Computed values

Compound & Symmetry & Case & Functional & Remark & m_loc(Ir), q = +6, PAW-sphere projection [Bohr magnetons] & m_loc(Ir), q = +3, PAW-sphere projection [Bohr magnetons] & m_loc(Ir), q = 0, PAW-sphere projection [Bohr magnetons] \\
\hline
ceria (CeO2) & Fm-3m & Ir on Ce's site & r2SCAN & the spin is unsure; this charge state isn't settled & 1.40 & 0.91 & 0.80 \\